Computed values

Compound, System, Theory, Remark, Result
"surface-bound SiH2Cl on (210)-oriented TiSi (silicon termination, axial lengths b < c < a)", -, rev-vdW-DF2, -, "q_ads (Bader) -0.65 e; ΔWF on adsorption, 0.97 nm² per adsorbate 0.19 eV; maximum harmonic vibrational wavenumber of the adsorbate 2095 cm^-1"
ZrCl4/Ge(100)-(2×1)-Cl (one Cl bonded to each dimer atom), "non-dissociative adsorption, θ = 0.78 nm⁻²", r2SCAN+rVV10, -, adsorbate net charge from Bader analysis -0.03 e; adsorption-induced vacuum level shift 0.33 eV
BBB adspecies on the Si termination of tetragonal WSi2(112), -, rev-vdW-DF2, -, "q_ads (Bader) -2.15 e; ΔWF on adsorption, 1.24 nm² per adsorbate 0.19 eV; maximum harmonic vibrational wavenumber of the adsorbate 1046 cm^-1"
"CH2NH2* on Si-terminated TiSi2(021) (C49 phase, cell with a < c < b)", -, rev-vdW-DF2, -, "q_ads (Bader) -0.61 e; ΔWF on adsorption, 1.36 nm² per adsorbate -0.54 eV; maximum harmonic vibrational wavenumber of the adsorbate 3381 cm^-1"
"SeEt2 adsorbed on hydroxylated α-Al2O3(0001), with 15.3 bridging OH per nm²", "non-dissociative adsorption, θ = 0.73 nm⁻²", r2SCAN+rVV10, -, adsorbate net charge from Bader analysis 0.03 e; adsorption-induced vacuum level shift 0.03 eV
NH2 adsorbed on Mo(110), -, rev-vdW-DF2, -, "q_ads (Bader) -0.51 e; ΔWF on adsorption, 1.12 nm² per adsorbate -0.32 eV; maximum harmonic vibrational wavenumber of the adsorbate 3397 cm^-1"
atomic Cl adsorbate on a bare amorphous InGaZnO4 slab, 0.86 adsorbates per nm², r2SCAN+rVV10, "the gap nearly closes, so it's sensitive to the cell and method; one small patch, and a learned potential made the glass", adsorbate net charge from Bader analysis -0.61 e; adsorption-induced vacuum level shift 0.16 eV; absolute Hirshfeld spin moment of the adsorbate 0.00 μ_B
CoCp2 adsorbed on a free sheet of graphene, "coverage 0.77 per nm², intact", r2SCAN+rVV10, -, adsorbate net charge from Bader analysis 0.25 e; ΔΦ -1.45 eV; absolute Hirshfeld spin moment of the adsorbate 0.71 μ_B
CH3F on an initially clean (110) surface of NiAl, "non-dissociative adsorption, θ = 1.08 nm⁻²", r2SCAN+rVV10, -, adsorbate net charge from Bader analysis -0.09 e; ΔΦ -0.86 eV
adsorbed CF3CO on Rh(111), -, rev-vdW-DF2, -, "q_ads (Bader) -0.55 e; ΔWF on adsorption, 1.01 nm² per adsorbate 0.36 eV; maximum harmonic vibrational wavenumber of the adsorbate 1205 cm^-1"
adsorbed CHCHCHCC on Ru(10-11), -, rev-vdW-DF2, -, "q_ads (Bader) -1.09 e; ΔWF on adsorption, 0.93 nm² per adsorbate -0.45 eV; maximum harmonic vibrational wavenumber of the adsorbate 3019 cm^-1"
"SiH2(NEt2)2 adsorbed on Si0.5Ge0.5(100)-(2×1), with one Cl on each dimer atom", "non-dissociative adsorption, θ = 0.41 nm⁻²", r2SCAN+rVV10, one random arrangement of the alloy, adsorbate net charge from Bader analysis 0.02 e; adsorption-induced vacuum level shift -0.10 eV
Si2 adsorbed on Si-terminated PtSi(011) (axes b < a < c), -, rev-vdW-DF2, -, "q_ads (Bader) 0.69 e; ΔWF on adsorption, 1.58 nm² per adsorbate -0.13 eV; maximum harmonic vibrational wavenumber of the adsorbate 360 cm^-1"
CH3CH on Si-terminated h-MoSi2(10-11), -, rev-vdW-DF2, -, "q_ads (Bader) -1.17 e; ΔWF on adsorption, 1.07 nm² per adsorbate -0.37 eV; maximum harmonic vibrational wavenumber of the adsorbate 2995 cm^-1"
"Ti(OMe)4 adsorbed on bare cubic TaN(100), distorted", "coverage 0.65 per nm², intact", r2SCAN+rVV10, "the thin slab distorts; the surface is metastable, as it has a lower form", adsorbate net charge from Bader analysis -0.91 e; ΔΦ -0.71 eV
SiHCl2 adsorbed on Si-terminated Mo5Si3(110), -, rev-vdW-DF2, -, "q_ads (Bader) -0.35 e; ΔWF on adsorption, 1.01 nm² per adsorbate 0.37 eV; maximum harmonic vibrational wavenumber of the adsorbate 1525 cm^-1"